Task: estimate the HSE06 result for TlAsF4 (P21/m) (remark: without LO-TO splitting).
Answer: maximum zone-center phonon frequency (no LO-TO splitting) 640 1/cm

Task: estimate the r²SCAN+rVV10 result for rhombohedral NdTlTe2 (R-3m) (remark: without LO-TO splitting).
Answer: maximum zone-center phonon frequency (no LO-TO splitting) 141 1/cm

Task: estimate the r²SCAN+D4 result for tetragonal Li5I2Br3 (I4/mmm) (remark: without LO-TO splitting).
Answer: maximum zone-center phonon frequency (no LO-TO splitting) 319 1/cm

Q: What does r2SCAN give for CuGaCl4 (P-42c) (remark: without LO-TO splitting)?
A: The maximum zone-center phonon frequency (no LO-TO splitting) is 384 1/cm.

Task: estimate the HSE06 result for monoclinic perovskite bismuth scandate (remark: without LO-TO splitting).
Answer: maximum zone-center phonon frequency (no LO-TO splitting) 668 1/cm

Q: What does r2SCAN give for rhombohedral LuCsO2 (R32) (remark: without LO-TO splitting)?
A: The maximum zone-center phonon frequency (no LO-TO splitting) is 733 1/cm.

Task: estimate the PBEsol result for monoclinic SrBaNCl (P2_1/m) (remark: without LO-TO splitting).
Answer: maximum zone-center phonon frequency (no LO-TO splitting) 380 1/cm

Q: What does r2SCAN give for cubic RuTeSe (P2_13) (remark: without LO-TO splitting)?
A: The maximum zone-center phonon frequency (no LO-TO splitting) is 253 1/cm.

Q: What does r²SCAN+rVV10 give for LaScS3 (Pnma) (remark: without LO-TO splitting)?
A: The maximum zone-center phonon frequency (no LO-TO splitting) is 362 1/cm.

Q: What does r2SCAN give for SrZrO3 (R-3c) (remark: without LO-TO splitting)?
A: The maximum zone-center phonon frequency (no LO-TO splitting) is 801 1/cm.

Task: estimate the r2SCAN result for monoclinic GeSi2O6 (C2) (remark: without LO-TO splitting).
Answer: maximum zone-center phonon frequency (no LO-TO splitting) 1121 1/cm

Task: estimate the r2SCAN result for tetragonal Bi2O2Se (bismuth oxyselenide) (I4/mmm) (remark: without LO-TO splitting).
Answer: maximum zone-center phonon frequency (no LO-TO splitting) 433 1/cm

Task: estimate the r2SCAN result for monoclinic Al2ScNa3F12 (C2) (remark: without LO-TO splitting).
Answer: maximum zone-center phonon frequency (no LO-TO splitting) 688 1/cm

Task: estimate the HSE06 result for orthorhombic La3SbO6 (Cmc2_1) (remark: without LO-TO splitting).
Answer: maximum zone-center phonon frequency (no LO-TO splitting) 655 1/cm

Task: estimate the HSE06 result for CdCN2 (R-3m) (remark: without LO-TO splitting).
Answer: maximum zone-center phonon frequency (no LO-TO splitting) 2054 1/cm

Task: estimate the r²SCAN+rVV10 result for rhombohedral NaNbO3 (sodium niobate) (R3m) (remark: without LO-TO splitting).
Answer: maximum zone-center phonon frequency (no LO-TO splitting) 639 1/cm